Calculated properties

Task: estimate the r2SCAN+rVV10 result for Cu at the Cd position (Cu(Cd)) in cubic CdTe.
Answer: number of singly occupied orbitals in the 0 charge state 1 and number of singly occupied orbitals in the -1 charge state 0.0

Task: estimate the r2SCAN+rVV10 result for Hf on Zn's site in ZnTe (F-43m) (remark: the spin is unsure).
Answer: number of singly occupied orbitals in the +2 charge state 0.0, number of singly occupied orbitals in the +1 charge state 1, number of singly occupied orbitals in the -1 charge state 1, number of singly occupied orbitals in the -2 charge state 0.0, Hf local moment for q = +1 (PAW sphere) 0.59 μB and Hf local moment for q = -1 (PAW sphere) 0.54 μB

Q: What does r2SCAN give for Ag at the Si position (Ag(Si)) in beta-SiC (remark: the spin is unsure)?
A: The number of singly occupied orbitals in the 0 charge state is 3, the number of singly occupied orbitals in the -1 charge state is 2, the Ag local moment for q = 0 (PAW sphere) is 0.44 μB and the Ag local moment for q = -1 (PAW sphere) is 0.33 μB.

Q: What does r2SCAN give for Nb at the Si position (Nb(Si)) in GeSi3 (#115) (an ordered alloy, on the 2g site with 2 Si + 2 Ge neighbours at a mean 2.38 Å) (remark: the spin is unsure)?
A: The number of singly occupied orbitals in the +1 charge state is 0.0, the number of singly occupied orbitals in the 0 charge state is 1, the number of singly occupied orbitals in the -1 charge state is 2, the Nb local moment for q = 0 (PAW sphere) is 0.67 μB and the Nb local moment for q = -1 (PAW sphere) is 1.17 μB.

Task: estimate the r2SCAN result for Cr at the Ga position (Cr(Ga)) in zinc-blende GaP (#216).
Answer: number of singly occupied orbitals in the +1 charge state 2, number of singly occupied orbitals in the 0 charge state 3, number of singly occupied orbitals in the -1 charge state 4, number of singly occupied orbitals in the -2 charge state 5, Cr local moment for q = +1 (PAW sphere) 2.33 μB and Cr local moment for q = 0 (PAW sphere) 2.75 μB

Q: What does r2SCAN give for a Ti interstitial (Ti(i)) in rhombohedral perovskite LaAlO3 (remark: the spin is unsure; a lower state may be missing)?
A: The number of singly occupied orbitals in the +1 charge state is 3, the number of singly occupied orbitals in the 0 charge state is 2, the Ti local moment for q = +1 (PAW sphere) is 1.84 μB and the Ti local moment for q = 0 (PAW sphere) is 1.29 μB.

Q: What does r2SCAN give for Cd on In's site in InAl7N8 (Cm) (an ordered alloy)?
A: The number of singly occupied orbitals in the 0 charge state is 1 and the number of singly occupied orbitals in the -1 charge state is 0.0.

Task: estimate the r2SCAN result for Ru at the Ge position (Ru(Ge)) in zinc-blende GeSi (#216).
Answer: number of singly occupied orbitals in the 0 charge state 0.0, number of singly occupied orbitals in the -1 charge state 1 and Ru local moment for q = -1 (PAW sphere) 0.29 μB

Task: estimate the r2SCAN result for Na at the B position (Na(B)) in c-BN (remark: the spin is unsure).
Answer: number of singly occupied orbitals in the 0 charge state 2, number of singly occupied orbitals in the -1 charge state 1 and number of singly occupied orbitals in the -2 charge state 0.0

Q: What does r2SCAN give for Mg at the Al position (Mg(Al)) in wurtzite AlN?
A: The number of singly occupied orbitals in the 0 charge state is 1 and the number of singly occupied orbitals in the -1 charge state is 0.0.

Q: What does r2SCAN give for a Cr interstitial (Cr(i)) in zinc-blende GaAs (#216) (remark: a lower state may be missing)?
A: The number of singly occupied orbitals in the +1 charge state is 5 and the Cr local moment for q = +1 (PAW sphere) is 3.58 μB.

Q: What does r2SCAN give for W at the Zr position (W(Zr)) in HfZrO4 (#4) (an ordered alloy) (remark: the spin is unsure)?
A: The number of singly occupied orbitals in the +2 charge state is 0.0, the number of singly occupied orbitals in the +1 charge state is 1, the number of singly occupied orbitals in the 0 charge state is 2, the number of singly occupied orbitals in the -2 charge state is 2, the number of singly occupied orbitals in the -3 charge state is 1 and the number of singly occupied orbitals in the -4 charge state is 0.0.

Task: estimate the r2SCAN+rVV10 result for Br at the Se position (Br(Se)) in monoclinic As2Se3 (#14) (on the 4e site with 2 As neighbours at a mean 2.43 Å).
Answer: number of singly occupied orbitals in the +1 charge state 0.0, number of singly occupied orbitals in the 0 charge state 1, number of singly occupied orbitals in the -1 charge state 0.0 and Br local moment for q = 0 (PAW sphere) 0.04 μB

Task: estimate the r2SCAN result for a Cr interstitial (Cr(i)) in sphalerite ZnSe (remark: a lower state may be missing).
Answer: number of singly occupied orbitals in the +2 charge state 4, number of singly occupied orbitals in the +1 charge state 5, Cr local moment for q = +2 (PAW sphere) 3.40 μB and Cr local moment for q = +1 (PAW sphere) 3.70 μB

Task: estimate the r2SCAN result for B on O's site in YAG (Y3Al5O12) (Ia-3d) (remark: the spin is unsure).
Answer: number of singly occupied orbitals in the +5 charge state 0.0, number of singly occupied orbitals in the +3 charge state 0.0, number of singly occupied orbitals in the +2 charge state 1, number of singly occupied orbitals in the +1 charge state 0.0, number of singly occupied orbitals in the 0 charge state 1 and number of singly occupied orbitals in the -1 charge state 2

Task: estimate the r2SCAN result for As at the Mg position (As(Mg)) in rock-salt MgO.
Answer: number of singly occupied orbitals in the +3 charge state 0.0, number of singly occupied orbitals in the +1 charge state 0.0, number of singly occupied orbitals in the 0 charge state 1, number of singly occupied orbitals in the -1 charge state 0.0, number of singly occupied orbitals in the -2 charge state 1 and number of singly occupied orbitals in the -3 charge state 0.0

Q: What does r2SCAN give for Ag on Zr's site in monoclinic ZrO2 (P21/c) (remark: the spin is unsure)?
A: The number of singly occupied orbitals in the +1 charge state is 0.0, the number of singly occupied orbitals in the 0 charge state is 1, the number of singly occupied orbitals in the -1 charge state is 0.0, the number of singly occupied orbitals in the -2 charge state is 1, the number of singly occupied orbitals in the -3 charge state is 0.0 and the Ag local moment for q = 0 (PAW sphere) is 0.31 μB.

Task: estimate the r2SCAN result for Mg at the Zr position (Mg(Zr)) in ZrSiO4 (#141).
Answer: number of singly occupied orbitals in the 0 charge state 0.0, number of singly occupied orbitals in the -1 charge state 1 and number of singly occupied orbitals in the -2 charge state 0.0

Task: estimate the r2SCAN result for a Ti interstitial (Ti(i)) in Ta3N5 (#63) (remark: the spin is unsure; a lower state may be missing).
Answer: number of singly occupied orbitals in the +4 charge state 0.0, number of singly occupied orbitals in the +3 charge state 1, number of singly occupied orbitals in the +2 charge state 2, number of singly occupied orbitals in the +1 charge state 1, number of singly occupied orbitals in the 0 charge state 0.0 and Ti local moment for q = +3 (PAW sphere) 0.65 μB

Task: estimate the r2SCAN+rVV10 result for an Al interstitial (Al(i)) in 3R-MoS2 (remark: the spin is unsure; a lower state may be missing).
Answer: number of singly occupied orbitals in the +3 charge state 0.0, number of singly occupied orbitals in the +2 charge state 1, number of singly occupied orbitals in the +1 charge state 0.0 and Al local moment for q = +2 (PAW sphere) 0.10 μB

Q: What does r2SCAN give for an O interstitial (O(i)) in zinc-blende CdS (#216) (remark: the spin is unsure; a lower state may be missing)?
A: The number of singly occupied orbitals in the +1 charge state is 1, the number of singly occupied orbitals in the 0 charge state is 0.0, the number of singly occupied orbitals in the -2 charge state is 0.0 and the O local moment for q = +1 (PAW sphere) is 0.25 μB.

Q: What does r2SCAN give for Ca at the Ga position (Ca(Ga)) in ZnInGaO4 (#160)?
A: The number of singly occupied orbitals in the 0 charge state is 1 and the number of singly occupied orbitals in the -1 charge state is 0.0.

Task: estimate the r2SCAN+rVV10 result for Hf at the W position (Hf(W)) in 2H-WS2 (remark: the spin is unsure).
Answer: number of singly occupied orbitals in the 0 charge state 0.0, number of singly occupied orbitals in the -1 charge state 1, number of singly occupied orbitals in the -2 charge state 0.0 and Hf local moment for q = -1 (PAW sphere) 0.07 μB

Task: estimate the r2SCAN result for an Ag interstitial (Ag(i)) in diamond (C) (remark: the spin is unsure; a lower state may be missing).
Answer: number of singly occupied orbitals in the +1 charge state 0.0, number of singly occupied orbitals in the 0 charge state 1, number of singly occupied orbitals in the -1 charge state 0.0 and Ag local moment for q = 0 (PAW sphere) 0.07 μB

Q: What does r2SCAN give for interstitial Mo in tetragonal PbTiO3 (P4mm) (remark: the spin is unsure; a lower state may be missing)?
A: The number of singly occupied orbitals in the +6 charge state is 0.0, the number of singly occupied orbitals in the +5 charge state is 1, the number of singly occupied orbitals in the +4 charge state is 2, the number of singly occupied orbitals in the +2 charge state is 4, the Mo local moment for q = +5 (PAW sphere) is 0.76 μB and the Mo local moment for q = +4 (PAW sphere) is 1.45 μB.

Task: estimate the r2SCAN result for a Mo interstitial (Mo(i)) in wurtzite BeO (#186) (remark: the spin is unsure; a lower state may be missing; the guest may have taken a host atom's site).
Answer: number of singly occupied orbitals in the +5 charge state 1, number of singly occupied orbitals in the +4 charge state 2, Mo local moment for q = +5 (PAW sphere) 0.85 μB and Mo local moment for q = +4 (PAW sphere) 1.59 μB

Q: What does r2SCAN give for an Au interstitial (Au(i)) in B3 AlAs (remark: a lower state may be missing)?
A: The number of singly occupied orbitals in the +1 charge state is 0.0, the number of singly occupied orbitals in the 0 charge state is 1 and the number of singly occupied orbitals in the -1 charge state is 0.0.

Task: estimate the r2SCAN result for B on Si's site in HfSiO4 (I41/amd).
Answer: number of singly occupied orbitals in the +1 charge state 0.0, number of singly occupied orbitals in the 0 charge state 1 and number of singly occupied orbitals in the -1 charge state 0.0

Q: What does r2SCAN give for Ag on Si's site in β-Si3N4 (P63/m) (remark: the spin is unsure)?
A: The number of singly occupied orbitals in the +1 charge state is 2, the number of singly occupied orbitals in the -2 charge state is 1, the number of singly occupied orbitals in the -3 charge state is 0.0, the Ag local moment for q = +1 (PAW sphere) is 0.20 μB and the Ag local moment for q = -2 (PAW sphere) is 0.36 μB.

Task: estimate the r2SCAN result for Si at the O position (Si(O)) in Dy2O3 (#206).
Answer: number of singly occupied orbitals in the +6 charge state 0.0, number of singly occupied orbitals in the +5 charge state 1, number of singly occupied orbitals in the +4 charge state 0.0, number of singly occupied orbitals in the +3 charge state 1, number of singly occupied orbitals in the +2 charge state 0.0 and number of singly occupied orbitals in the 0 charge state 0.0

Q: What does r2SCAN give for La at the Li position (La(Li)) in ferroelectric LiNbO3?
A: The number of singly occupied orbitals in the +3 charge state is 1, the number of singly occupied orbitals in the +2 charge state is 0.0, the number of singly occupied orbitals in the +1 charge state is 1 and the La local moment for q = +3 (PAW sphere) is 0.02 μB.

Task: estimate the r2SCAN result for interstitial Ru in cubic SrTiO3 (Pm-3m) (remark: the spin is unsure; a lower state may be missing).
Answer: number of singly occupied orbitals in the +4 charge state 2, number of singly occupied orbitals in the +3 charge state 3, number of singly occupied orbitals in the +1 charge state 1, number of singly occupied orbitals in the 0 charge state 0.0, Ru local moment for q = +4 (PAW sphere) 1.39 μB and Ru local moment for q = +3 (PAW sphere) 2.10 μB